Q: What does PBEsol+DMFT give for Ti₃NbCo₄ (P4/mmm)?
A: The calculated band-gap energy is 0.00 eV.

Task: estimate the WC result for the (0 1 0) face of InGa₂As₂Sb (Cm) (8.4 Å thick film).
Answer: calculated band-gap energy 1.00 eV

Task: estimate the HSE06 result for the (1 0 0) face of AgZnVO₄ (I4̄) (7.6 Å thick film).
Answer: calculated band-gap energy 3.83 eV

Task: estimate the r2SCAN result for La₃SnSb₂ (Immm).
Answer: calculated band-gap energy 0.00 eV

Q: What does HSE06 give for ZnGePAs (Cc)?
A: The calculated band-gap energy is 1.62 eV.

Q: What does r2SCAN give for the (0 0 1) face of Pt₇Ag₅ (C2/m) (20.6 Å thick film)?
A: The calculated band-gap energy is 0.00 eV.

Task: estimate the HSE06 result for the (0001) face of Mg₄Cu₂Zn (R3̄m) (7.0 Å thick film).
Answer: calculated band-gap energy 0.00 eV

Q: What does GW (G₀W₀@r²SCAN) give for a sheet of CoFCl (P21/m) (1 layer)?
A: The calculated band-gap energy is 5.04 eV.